1. gaseous AlCl2(dmp), name: dichloro(3-dimethylaminopropyl)aluminium: binary-encounter-Bethe (BEB) theory on Hartree-Fock orbitals with an ωB97M-V threshold (remark: this method missed its lab check) maximum total ionisation cross section by electron impact 23.3 Å²
2. α-cristobalite SiO2(101) with 4.9 single silanols per nm², gain peak (mostly the antisymmetric C-H stretch of CH3 bonded to Al) in the infrared difference spectrum (after less before, reacting groups only, field normal to the surface, 20 cm-1 line width) of the step O-SiMe3* + AlMe3 → O-AlMe2* + SiMe4 (earlier: SiMe3(NMe2) binds at O-H and loses NMe2 as HNMe2), 1.6 nm² cell: r²SCAN+rVV10 (remark: not checked against measurements; the product may have lower forms) integrated absorption intensity A gained per cell, as for one IR line of equal height 22 km/mol
3. initially clean a-InGaZnO₄ after O → 2 Cl exchange at 7.7 O sites per nm², 1.16 nm² cell: r²SCAN+rVV10 (remark: a rebuilt layer, which a real surface needn't reach; one patch of a glass that a learned potential made) n_bb,broken per simulation cell 2
4. Rh(hfac)(CO)₂* → Rh(hfac)(CO)* + CO* step on a rhodium(111) surface precovered with 11.4 aluminum atoms per nm², 1.57 nm² cell, hfac: hexafluoroacetylacetonate: RPBE//rev-vdW-DF2 (remark: the layer has a lower arrangement that the search missed; the surface itself rearranges; the search may have missed a lower arrangement of the layer) TS energy vs. gas-phase reactant -2.69 eV
5. gallium zinc oxide (amorphous, 1 Ga per 2 Zn), Ga atom (with a share of the trapped electrons; neighbours O at 1.84, 1.88 and 2.14 Å; nearest metal Ga at 2.56 Å; 1.49 Å from the defect) at an O vacancy holding one H (charge -1; as H on metal; the missing O was bonded to 3 Ga; nearest metals Ga at 1.5 Å, Ga at 1.9 Å, Ga at 2.0 Å, Zn at 2.5 Å and Zn at 3.4 Å): LAK on r²SCAN geometries (remark: such values missed their lab check; a learned potential made the glass; it may ionize in a larger cell; metals trap two of the electrons, and in HSE06 such forms are almost never as stable as charge +1) gallium-71 quadrupolar coupling C_Q 37.7 MHz, quadrupolar asymmetry parameter η_Q 0.61
6. reaction CuI* → Cu* + I* on Al-terminated θ-CuAl2(001) precovered with 6.8 I per nm², 1.46 nm² cell: rev-vdW-DF2 (remark: this method missed its lab check on clean surfaces' barriers; the surface itself rearranges; an adsorbed atom has sunk below the surface; an adsorbed state may be short-lived; the saddle has no imaginary mode on a rigid slab; the saddle is mainly another motion than the bond's breaking; a reactant or product has no intact minimum) transition-state energy relative to the separately adsorbed products 0.27 eV
7. elementary step H₂O₂* → OOH* + H* on Cl-covered Mo(110) with 8.9 preadsorbed Cl atoms per nm², 1.12 nm² cell: harmonic transition-state theory on r²SCAN+rVV10//rev-vdW-DF2 (remark: the same calculation in rev-vdW-DF2 missed its lab check on clean surfaces' barriers; an adsorbed state may be short-lived; only a state on top of the layer, and a chemisorbed one may have been missed; only an estimate, as no saddle converged; may be too fast, as any rise to the separated fragments isn't counted; a reactant or product has no intact minimum) log10 of the forward rate coefficient in s⁻¹ at 200 °C 3.3, log10 of the forward rate coefficient in s⁻¹ at 300 °C 4.7, log10 of the forward rate coefficient in s⁻¹ at 400 °C 5.7
8. V_O with added H near the a-ZrO₂/a-SiO₂ interface, 0.3 Å into the amorphous ZrO2 from interface 1: r²SCAN (remark: one site in one model; includes a wider rearrangement of the stack; its depth differs with its charge; not checked against measurements) detachment energy of hydrogen as a free atom, with the charge state staying at -1 3.27 eV, detachment energy of hydrogen as a free atom when the Fermi level lies at the conduction band edge of amorphous ZrO₂ 3.27 eV
9. Ir substituted for one N atom 2.1 Å below the TiN(100) surface, Ir relaxes off the site: rev-vdW-DF2 vertical position of Ir above the clean surface's outermost atoms -1.34 Å, displacement Δr of Ir from its nominal lattice site 0.81 Å, nearest-neighbor Ir–Ti distance 2.22 Å, AIM atomic charge q_Ir -1.27 e, maximal displacement magnitude among host atoms 1.06 Å
10. gas-phase ligand exchange between Al(CH₃)₂Cl and TiCl₄ to form Al(CH₃)Cl₂ and Ti(CH₃)Cl₃: CCSD(T)//ωB97X-D3(BJ) (remark: not checked against measurements; part of the path wasn't followed, so the barrier may be higher; its basis overbinds saddles with such heavy atoms, so the barrier is probably too low) enthalpy of activation at 298 K measured from the separated reactants along the singlet path 1.2 kJ/mol
11. free-standing Hf₀.₅Zr₀.₅O₂ slab (parent phase: polar orthorhombic Pca21, orientation: (011), cation layers: 8), polar axis c, Hf and Zr in alternate planes, at -1.5% biaxial strain, with 1 × (OH⁻ added on the positive face and H⁺ added on the negative face) per 36 Å² cell: one-shot HSE06 on r²SCAN+rVV10 orbitals and geometries (remark: not checked against measurements; the bare film is only metastable; sensitive to the arrangement of H) change in ionization potential relative to the bare film (from the bulk VBM, averaged over both surfaces) 0.48 eV
12. Si, Zn_Si–Coᵢ center, in its lowest form at each charge: HSE06 (remark: the spin is unsure; a charge isn't stable at this strain) strain-induced change in formation energy of the defect in charge state +1 with the Fermi level at the valence band maximum, most favourable orientation, (001) biaxial strain of -2% 125 meV, strain-induced change in formation energy of the defect in charge state +1 with the Fermi level at the valence band maximum, most favourable orientation, (001) biaxial strain of +2% 28 meV, change in defect formation energy at -1% strain under uniaxial stress along [110] for charge state +1, most favorable orientation, Fermi level at the VBM 57 meV
13. amorphous In-Ga-Zn oxide (In:Ga:Zn = 3:2:1), In atom (bonded to 5 O at 2.07 to 2.30 Å) (the 3rd highest in coupling of 3 such), defect-free, quenched sample 3: r²SCAN with semicore states (remark: such values missed their lab check, which had only other elements; a learned potential made the glass) ¹¹⁵In quadrupolar coupling constant C_Q -297 MHz
14. a free-standing (111) film of 5 cation layers cut from cubic (Fm-3m) ZrO2, with 2 × (O replaced by NH) on each face per 45 Å² cell: PBEsol on r²SCAN+rVV10 geometries (remark: not checked against measurements) parent bulk phase energy with the monoclinic (P21/c) bulk set to zero 143.3 meV per cation
15. gallium zinc oxide (amorphous, 5 Ga per 1 Zn), O atom (bonded to 2 Ga and 1 Zn; 2.91 Å from the defect) at an O vacancy (charge 0; the missing O was bonded to 2 Ga and 1 Zn; nearest metals Ga at 1.6 Å, Ga at 1.7 Å, Zn at 2.6 Å, Ga at 3.0 Å and Ga at 3.3 Å): HSE06 on r²SCAN geometries (remark: such values missed their lab check; a learned potential made the glass) nuclear quadrupole coupling constant C_Q of ¹⁷O 6.13 MHz
16. Si₄O₅N₂ glass, reaction Si-O + H2 → Si-H + H-O of one molecule with one Si-O bond, at one 1.63 Å bond picked as typical, with the attacked Si bonded to 2 O and 2 N, and the leaving O to 2 Si at an angle of 152° to the bond: rev-vdW-DF2 on r²SCAN+rVV10 geometries (remark: not checked against measurements; a learned potential made the glass) insertion energy of the intact molecule from the gas phase to a site beside the bond in the empty glass -0.16 eV